Calculations on an N atom (in H3N2; bonded to 2 H and N, and to Ni of the surface) of the adsorbed product of the step N2H4 → NHNH2* + H* (N2H4 dissociates at a bond to H) on bare Ni(111) surface (θ = 1.20 nm⁻²) with RPBE ΔSCF on r2SCAN+rVV10 geometries (remark: the product may have lower forms) yield a N 1s core-level binding energy (CLBE, Fermi-level reference, aligned to one measured peak) of 400.32 eV. Calculations on a Si atom (in C8H21N2Si; bonded to H and 2 N, and to O of the surface) of reacted SiH2(NHtBu)2 (split into C8H21N2Si (on O) and H (on Mo)) on O(2×1)/Mo(110) with threefold-hollow adsorption at θ_O = 0.5 (θ = 0.55 nm⁻²) with PBEsol ΔSCF on r2SCAN+rVV10 geometries (remark: not checked against measurements; other products may be lower) yield a core-level Si 2p3/2 binding-energy shift (relative to Si bonded to 2 H and 2 N in gaseous SiH2(NHtBu)2, after adding the adsorbate-free surface's work function) of 0.58 eV. With r2SCAN+rVV10, we obtain for the band of the symmetric C-H stretch of CH3 bonded to Si (one mode per cell) at the reacting site after the step SiH3CH3(g) → SiH2CH3* + H* (at the two atoms of one dimer (bare Si and bare Si)) on clean 2×1-reconstructed Si0.5Ge0.5(001) surface (cell covering 2.5 square nanometres) (remark: not checked against measurements; the product may have lower forms) an infrared intensity I⊥ (per cell, field perpendicular to the surface plane) of 0.1 km/mol. Calculations on clean 4H-SiC(11-20) after uptake of 3.7 HBr/nm² (simulation cell with a 1.07 nm² cross-section parallel to the surface) with HSE06//r2SCAN+rVV10 (remark: r2SCAN+rVV10 missed its lab check on level shifts) yield a vacuum level offset between the modified and unmodified surfaces (modified minus unmodified), referenced to the bulk-like region of the slab of 0.34 eV. Calculations on an O atom (bonded to 3 Ga; 2.72 Å from the defect) at an O vacancy (charge 0; the missing O was bonded to 2 Ga; nearest metals Ga at 1.4 Å, Ga at 1.6 Å, Ga at 2.7 Å, Ga at 3.6 Å and Ga at 3.6 Å) in amorphous-phase Ga2O3 with r2SCAN (remark: not checked against measurements; a learned potential made the glass; with the core hole its sign may differ) yield an O 1s binding energy shift without final-state effects, relative to the O average in the defect-free film of -0.12 eV and an O 1s binding energy shift without final-state effects, relative to the same atom in the absence of the defect of 0.01 eV. Experiment gives W (bcc, Im-3m) a work function of 4.55 eV (apparent work function, thermionic emission). With PBEsol, we obtain for the (701) surface plane of cubic W (tungsten) in No. 229 (non-reconstructed, misoriented from the (100) plane) (remark: not checked against measurements) a vacuum work function of 4.19 eV. Calculations on the etch step (*Si)(*SiH)2Si(OH) + HF(g) → (*SiH)2SiF(OH) + *SiH (HF breaking the Si-Si back bond) on hydrogen-terminated silicon (110) with one Si-H bond per top-layer atom (computational cell spanning 1.25 nm² in the surface plane) with transition-state theory on rev-vdW-DF2//r2SCAN+rVV10 (remark: r2SCAN+rVV10 missed its lab check on barriers) yield a log₁₀ of the barrier-crossing rate (s⁻¹ per free site) from the gas phase at 25 °C and 1 Torr of -21.1, a log₁₀ of the barrier-crossing rate (s⁻¹ per free site) from the gas phase at 250 °C and 1 Torr of -10.6, a log₁₀ of the barrier-crossing rate (s⁻¹ per free site) from the gas phase at 600 °C and 1 Torr of -4.9, a log₁₀ of the surface reaction rate constant k (s⁻¹) from the adsorbed state at 25 °C of -18.2, a log₁₀ of the surface reaction rate constant k (s⁻¹) from the adsorbed state at 250 °C of -5.0 and a log₁₀ of the surface reaction rate constant k (s⁻¹) from the adsorbed state at 600 °C of 2.0. Calculations on gaseous CoCp(thf)⁺ (quartet, cation of: (cyclopentadienyl)(tetrahydrofuran)cobalt) with ωB97X-D3(BJ) yield a net atomic charge of cobalt in the Hirshfeld scheme of 0.45 e, a Hirshfeld (stockholder) charge of coordinated cyclopentadienyl of 0.15 e, a HPA charge on the THF ligand of 0.39 e, a Hirshfeld spin population on the Co atom of 2.57, a Hirshfeld spin population ρs(Cp) of 0.36 and a Hirshfeld spin population on the tetrahydrofuran ligand of 0.07. With RPBE-D3//r2SCAN+rVV10, we obtain for SiMe4 adsorbed on fluorinated bixbyite Y2O3(111), with 3.1 bridging F per nm² (adsorbed without dissociation, 0.52/nm²) (remark: not checked against measurements) an adsorption energy (negative if bound) of -0.66 eV. With DD-r2SCAN + one-dimensional multiphonon theory with HSE06 coupling, we obtain for Y at the Zr position in monoclinic zirconium oxide (total magnetization (μB): 2 for q = +1, 1 for q = 0, metastable minimum for q = +1) (remark: the same atoms are lower as another defect; the host also self-traps holes; from an extrapolated curve; near or past the s-wave limit, so it only shows fast capture; such values missed their lab check badly, and real capture can be far faster) a direct multiphonon hole capture cross-section at room temperature, charge state 0 of 3.7e-14 cm². With PBEsol, we obtain for a random distribution of In on the Ir sublattice of cubic Ir (iridium) in No. 225 (concentration of 12.0 per 100 host sites) a typical nearest-neighbor distance d(In–In) of 2.88 Å, a typical nearest-neighbor distance from In to Ir of 2.73 Å and a typical nearest-neighbor distance d(Ir–Ir) of 2.66 Å. Calculations on CH2CHCH(a) → C2H2(a) + CH2(a) at the Al-terminated Ni2Al3(10-11) surface with rev-vdW-DF2 (remark: this method missed its lab check) yield an energy barrier for the surface reaction from the adsorbed initial state of 1.13 eV. With optB88-vdW//rev-vdW-DF2, we obtain for the reaction (Cp)* → CHCHCHCHCH* on Al-terminated NiAl(100) (remark: the same calculation in rev-vdW-DF2 missed its lab check) an energy barrier for the surface reaction from the adsorbed initial state of 1.55 eV. With rev-vdW-DF2, we obtain for subsurface interstitial N under the Cu(111) surface (the most weakly bound atom of an adsorbed layer of 5.9 N atoms/nm² (3 per cell), with the others left on the surface, most stable site up to 2.15 Å deep) (remark: this atom moved to a lower site on the surface, so it may no longer be the most weakly bound; metastable, as a structure with a displaced host atom lies lower) a frequency ν of the softest of the three localized N modes with the host held fixed of 335 cm-1, an intermediate frequency among the three frozen-host vibrational modes of the nitrogen atom of 352 cm-1 and a highest of the three vibrational frequencies of N (host atoms fixed) of 592 cm-1. Calculations on V_O in a-In-Ge-O (In:Ge = 5:1) (site-averaged) with r2SCAN (remark: a learned potential made the glass; not checked against measurements; the RPA puts such levels lower in energy; some of its traps are shallow in r2SCAN, and may ionise in a larger cell; leaves out sites that trap nothing; at some sites another trap is over 1 eV lower) yield a (2+/0) charge transition level below the CBM of -0.56 eV, a trap depth below EC of the (+2/0) level, after any downhill migration hop in each charge state of -0.70 eV and a thermodynamic +2/0 transition level measured down from the CBM, both charges on a single site of -0.42 eV. Calculations on a gain peak (mostly the antisymmetric N-C stretch of CH3 bonded to N) in the infrared difference spectrum (after less before, reacting groups only, field normal to the surface, 20 cm-1 line width) of the step Hf(NMe2)4 → Hf(NMe2)3* + NMe2* on Ru(0001), with a quarter layer of O in hcp hollows (2×2) (1.0 nm² cell) with r2SCAN+rVV10 (remark: not checked against measurements; the product may have lower forms) yield an integrated absorption intensity A gained per cell, as for one IR line of equal height of 7.1 km/mol. With r2SCAN+rVV10, we obtain for the band of the Mo-O stretch of OH bonded to Mo (one mode per cell) at the reacting site after the step O-MoCl4* + H2O → O-MoCl3(OH)* + HCl (earlier: MoCl5 binds at O-H and loses Cl as HCl) on hydroxylated α-Al2O3(0001) slab bearing 15.3 bridging OH per square nanometer of surface (cell covering 1.4 square nanometres) (remark: not checked against measurements; the product may have lower forms; less sure, as it couples to atoms that were held) an infrared intensity I⊥ (per cell, field perpendicular to the surface plane) of 0.0 km/mol. With r2SCAN, we obtain for cubic Al3Sc (scandium trialuminide) in No. 221 (L1₂ structure, uniaxial deformation normal to (100) with the transverse lattice parameters held fixed) (remark: past the first instability in r2SCAN) a lowest phonon frequency at 15% tensile strain (small-supercell wavevectors, translational modes excluded, negative if imaginary) of -2.03 THz and a lowest phonon frequency at 24% tensile strain (small-supercell wavevectors, translational modes excluded, negative if imaginary) of -4.66 THz. Calculations on a defect pair of B at the Ga position and O at the N position in wurtzite gallium(III) nitride (charge +1, Cs symmetry, local vibrational mode: the 8th highest of 10, in a phonon gap) with r2SCAN (remark: its lab check passed, but had no case like this) yield a ¹¹B→¹⁰B isotope shift of the harmonic frequency for the defect's B atom of 5.4 cm-1. Calculations on a vacancy of Ge next to interstitial H in diamond-cubic Ge in Fd-3m (at the measured lattice, charge 0, spin 1/2, about Cs symmetry, nucleus: Ge with 3 Ge at 2.46 to 2.48 Å and 1 H at 2.75 Å, with the most spin) with r2SCAN on HSE06 geometries (remark: probably depends on the cell's size; sensitive to the k-mesh; rough, as it's sensitive to the k-mesh; the isotropic part lacks core polarization) yield an a_iso(⁷³Ge) of -149 MHz and a ⁷³Ge anisotropic hf coupling A_aniso (A∥ = A_iso + 2A_aniso) of -14.4 MHz. Calculations on the band of the Si-N stretch of NH2 bonded to Hf and Si (mixed with the wag of NH2 bonded to Si; 2 modes per cell) at the reacting site after the step N-H* + Hf(NMe2)4 → N-Hf(NMe2)3* + HNMe2 on β-Si3N4(10-10) with 4.5 NH2/nm² and 4.5 NH/nm² (cell covering 1.3 square nanometres) with r2SCAN+rVV10 (remark: the product may have lower forms) yield a bond length averaged over the stretching bonds of 1.775 Å, a Cartesian harmonic force constant k coupling the two atoms along their bond of 14.6 eV/Å² and a share of the assigned vibration in the band of 45 %. Calculations on an O atom (bonded to 2 Ga and 1 Zn; 1.86 Å from the defect) at interstitial H (charge +1; as a hydroxyl; nearest metals Zn at 2.4 Å, In at 2.5 Å, Zn at 2.5 Å, Ga at 2.6 Å and Zn at 2.7 Å) in amorphous multicomponent oxide with In, Ga and Zn cations in a mole ratio of 3:2:1 with r2SCAN (remark: such values missed their lab check; a learned potential made the glass) yield a ¹⁷O C_Q of 4.18 MHz and a ηQ of 0.86. Calculations on monoclinic (P21/c) ZrO2 with Sr on 6.25% of the cation sites and Nb on 12.5% of the cation sites (stress-free, one quasi-random Zr26Nb4Sr2O64 cell) with r2SCAN+rVV10 (remark: not checked against measurements) yield an ε∞ (mean) of 5.01. With r2SCAN, we obtain for a Ga atom (bonded to 5 O; to 6 O without the defect; 2.77 Å from the defect) at an O vacancy holding two H (charge +2; as one H on metal and a hydroxyl; the missing O was bonded to 3 Ga; nearest metals Ga at 1.9 Å, Ga at 1.9 Å, Ga at 3.1 Å, Ga at 3.8 Å and Ga at 3.9 Å) in amorphous In-Ga oxide (In:Ga = 1:5) (remark: such values missed their lab check; a learned potential made the glass) a ⁷¹Ga QCC (C_Q) of -15.5 MHz and a ηQ of 0.12. With RPBE on r2SCAN geometries, we obtain for V migration by the interstitial mechanism in Ti3SiC2 in P63/mmc a transition-state vanadium magnetic moment of 0.76 μB. With HSE06 on r2SCAN geometries, we obtain for an In atom (bonded to 6 O at 2.06 to 2.42 Å) in amorphous In-Zn-O with In:Zn = 1:2 (quenched sample no. 7, free of defects) (remark: such values missed their lab check, which had only other elements; a learned potential made the glass) a ¹¹⁵In quadrupole coupling C_Q (eQV_zz/h) of -222 MHz. Calculations on the reaction Si-O + H2S → Si-SH + H-O of one molecule with one Si-O bond in fluorosilicate glass (SiOF) with 7% F (modelled as Si36F8O68) (at one 1.62 Å bond picked as typical, with the attacked Si bonded to 4 O, and the leaving O to 2 Si at an angle of 142° to the bond, in the product) with r2SCAN+rVV10 (remark: the glass is a bond-switching model) yield a Bader charge on Si at the site of attack of 3.13 e, a q_Bader(leaving O) of -1.49 e, a partial charge (Bader) on the molecule's S of -0.66 e and a net atomic charge of the transferred H from Bader analysis of 0.65 e. Calculations on an O atom (bonded to 1 Ga and 2 Zn; 3.17 Å from the defect) at an O vacancy holding two H (charge +2; as one H on metal and a hydroxyl; the missing O was bonded to 1 Ga and 3 Zn; nearest metals Ga at 1.8 Å, Zn at 1.9 Å, Zn at 2.5 Å, Ga at 3.2 Å and Zn at 3.2 Å) in amorphous Ga-Zn-O with Ga:Zn = 1:5 with r2SCAN (remark: such values missed their lab check; a learned potential made the glass) yield a ¹⁷O C_Q of 3.82 MHz and a ηQ of 0.14. Calculations on Hf0.5Zr0.5O2:Se in the polar Pca21 orthorhombic phase, 3.12% anion-site substitution (stress-free, single Hf16Zr16O62Se2 special quasirandom structure, collective polarization reversal through the nonpolar tetragonal intermediate) with PBEsol (remark: not checked against measurements; the tetragonal structure is distorted) yield an energy barrier to polarisation reversal, ΔEb of 91.1 meV per formula unit, an energy of the polarization-reversed state with respect to the starting state, for a fixed dopant arrangement of 4.2 meV per formula unit and a half the switched polarization along c of 61.9 μC cm⁻². With RPBE on r2SCAN geometries, we obtain for interstitial Pd diffusion in tetragonal Ta (tantalum metal) in No. 136 (remark: not checked against measurements) a highest saddle-point energy along the Pd diffusion path relative to bulk Pd of 3.55 eV. Calculations on a Zn atom (bonded to 4 O at 1.85 to 2.07 Å) in amorphous multicomponent oxide with In, Ga and Zn cations in a mole ratio of 1:4:1 (quenched sample no. 7, free of defects) with r2SCAN (remark: such values missed their lab check; a learned potential made the glass) yield a zinc-67 quadrupolar coupling C_Q of 40.1 MHz and a ηQ of 0.58. With r2SCAN+rVV10, we obtain for calcium and zirconium co-doped GaN, hexagonal BN-like polymorph with planarity enforced, 8.33% and 8.33% of cation sites respectively (epitaxially strained to the (0001) plane of the wurtzite phase at +2% biaxial strain, single Ga40Ca4Zr4N48 SQS) a cell volume per cation of 23.22 Å3, a c/a ratio of 1.450 and a σin-plane, mean (+ tensile, − compressive) of -8.1 GPa.